First-principles data

| Formula | Space group | System | Functional | Coherence (tunnelling) conductivity normalised to total κL at 300 K (BTE, MLIP force constants) [%] | Relative contribution of four-phonon processes to the scattering of heat-carrying modes at 300 K, from the Boltzmann transport equation with a machine-learned potential [%] | Cutoff MFP giving half of the total lattice thermal conductivity at 300 K by the BTE with a machine-learned force field [nm] | Lattice thermal conductivity along the a axis at 300 K from the Boltzmann transport equation with a machine learning interatomic potential [W m⁻¹ K⁻¹] | κL along b at 300 K (BTE, MLIP) [W m⁻¹ K⁻¹] | c-axis lattice thermal conductivity at 300 K from the Boltzmann transport equation with a machine-learned potential [W m⁻¹ K⁻¹] |
|---|---|---|---|---|---|---|---|---|---|
| Be2GeO4 | Pnma | temperature: 300 | Boltzmann equation in PET-MAD, on a structure that the potential relaxed and DFT didn't | 0.69 | 2.5 | 161.4 | 38.36 | 43.97 | 56.90 |